Computed values

r2SCAN+U run on nickel germanate [No. 74] finished: calculated Eg^dir = 2.74 eV
r2SCAN run on HfFeAs [No. 62] finished: magnetic moment = 0.00 Bohr magnetons per atom